DFT results

* ordered In₀.₅Ga₀.₅P₀.₂₅Sb₀.₇₅ [Cm], neutral In monovacancy (site 3 of 4), 48-atom cell: r2SCAN mean outward shift of the defect site's first shell of neighbours -0.457 Å, largest shift of a host atom 0.494 Å